r2SCAN+rVV10 run on Mo0.5W0.5S2/WTeS bilayer finished: binding energy = 17.95 meV/Å², spacing = 3.379 Å, interface dipole = -0.026 eV
r2SCAN+rVV10 with HSE06 band edges run on SrGa2Te4(010)/La2O2S(0001) heterointerface finished: valence offset (film less substrate) = 1.15 eV, conduction offset (film less substrate) = -2.09 eV
r2SCAN+rVV10 run on PbZrO3(001) (distorted by relaxation)/TiAl(110) junction (remark: this method missed its lab check) finished: static permittivity of the film's bulk crystal along the normal = 89.1, electronic permittivity of the film's bulk crystal along the normal = 5.72
r2SCAN+rVV10 with HSE06 band edges run on NbAs2(20-1) on top of CuAlSe2(101) (remark: this method failed a lab check: a barrier's change between two metals on one substrate) finished: electron barrier = 1.28 eV, hole barrier = 1.03 eV
r2SCAN+rVV10 with HSE06 band edges run on PbS(100)/Lu2Si2O7(110) heterointerface finished: valence offset (film less substrate) = 3.14 eV
r2SCAN+rVV10 with HSE06 band edges run on fluorite-type PbF2(110)–Cr(110) interface finished: electron barrier = 2.12 eV
r2SCAN+rVV10 with HSE06 band edges run on SrMg2Sb2(0001)/AgBr(111) heterointerface finished: valence offset (film less substrate) = 1.58 eV, conduction offset (film less substrate) = 0.93 eV
r2SCAN+rVV10 run on Pnma Sb2S3(100) on P63mc GaN(11-20) finished: work of separation = 0.99 J/m², shortest distance across = 2.15 Å, interface dipole = 0.26 eV